Computed values

Within HSEsol, K2GeTe4 (space group P2_1/c) is found to have a formation energy per atom of -0.61 eV atom⁻¹. Within r²SCAN, KCu4Sb2 (space group R-3m) is found to have a formation energy per atom of -0.17 eV atom⁻¹. Within r²SCAN, GdNi2 (space group Fd-3m) is found to have a formation energy per atom of -0.33 eV atom⁻¹. Within r²SCAN, BaSbO2I (space group Cmcm) is found to have a formation energy per atom of -2.07 eV atom⁻¹. Within r2SCAN+rVV10, LiMgSbO4 (space group Imma) (no spin) is found to have a formation energy per atom of -2.22 eV atom⁻¹. the magnesium zinc titanium oxide MgZnTi2O6 (space group R3) was studied in r²SCAN, where its formation energy per atom equals -2.95 eV atom⁻¹. Within r²SCAN, the yttrium iridium oxide Y2Ir2O7 (space group Fd-3m) (no spin) is found to have a formation energy per atom of -2.30 eV atom⁻¹. Within r2SCAN+rVV10, the copper beryllium gallium selenide CuBeGaSe3 (space group Cc) is found to have a formation energy per atom of -0.66 eV atom⁻¹. Ti4Mn3Pt (space group Pmmm) was studied in r²SCAN, where its formation energy per atom equals -0.37 eV atom⁻¹. Within r2SCAN+rVV10, the thallium barium telluride Tl2BaTe2 (space group R-3m) is found to have a formation energy per atom of -1.03 eV atom⁻¹. Within r²SCAN, Er3Ag3Ga8 (space group Immm) is found to have a formation energy per atom of -0.49 eV atom⁻¹. the thulium tin oxide Tm2Sn2O7 (space group Fd-3m) was studied in r²SCAN, where its formation energy per atom equals -2.88 eV atom⁻¹. Gd3Pd4Zn4 intermetallic (space group Immm) was studied in r²SCAN, where its formation energy per atom equals -0.69 eV atom⁻¹. the calcium palladium silicide Ca2PdSi (space group Amm2) was studied in r²SCAN, where its formation energy per atom equals -0.66 eV atom⁻¹. ScNi5 intermetallic (space group F-43m) was studied in r²SCAN, where its formation energy per atom equals -0.23 eV atom⁻¹. Within r²SCAN, Sc6Ni2In intermetallic (space group Immm) is found to have a formation energy per atom of -0.39 eV atom⁻¹. the lithium scandium antimonide LiScSb (space group P4/nmm) was studied in r²SCAN, where its formation energy per atom equals -0.86 eV atom⁻¹. Within r2SCAN+U, the zinc manganese titanium oxide ZnMnTi2O6 (space group R3) is found to have a formation energy per atom of -2.75 eV atom⁻¹. Within r2SCAN+U+rVV10, Fe2(C2O4)(HPO4)2·2H2O (space group P-1) is found to have a formation energy per atom of -1.62 eV atom⁻¹. Hf3Mn2Ga6 intermetallic (space group Pmmn) was studied in r²SCAN, where its formation energy per atom equals -0.46 eV atom⁻¹. the lithium cadmium indium telluride LiCd2InTe4 (space group I-42m) was studied in r2SCAN+rVV10, where its formation energy per atom equals -0.63 eV atom⁻¹. Within GGA-PBEsol, Ti2Re (space group I4/mmm) is found to have a formation energy per atom of -0.27 eV atom⁻¹. Within HSE, the scandium vanadium oxide ScV2O6 (space group Cm) is found to have a formation energy per atom of -2.84 eV atom⁻¹. La4Ni3Zn (space group Pmm2) was studied in r²SCAN, where its formation energy per atom equals -0.26 eV atom⁻¹. Ra3Ga2O5F2 (space group I4/mmm) was studied in r²SCAN, where its formation energy per atom equals -2.78 eV atom⁻¹. ZrCd7 intermetallic (space group Fm-3m) was studied in r²SCAN, where its formation energy per atom equals -0.04 eV atom⁻¹. Within r²SCAN, Co3SnB (space group Pm-3m) is found to have a formation energy per atom of 0.02 eV atom⁻¹. Within r²SCAN, the lutetium cobalt germanide LuCoGe (space group Pnma) is found to have a formation energy per atom of -0.64 eV atom⁻¹. Within r²SCAN, Mg2BN2Br (space group R-3m) is found to have a formation energy per atom of -1.24 eV atom⁻¹. SiSe (space group Pnma) was studied in r2SCAN+rVV10, where its formation energy per atom equals 0.03 eV atom⁻¹. MnRhBe2 intermetallic (space group Fm-3m) was studied in r²SCAN, where its formation energy per atom equals -0.49 eV atom⁻¹. Within r2SCAN+rVV10, laitakarite (Bi4Se3) is found to have a formation energy per atom of -0.31 eV atom⁻¹.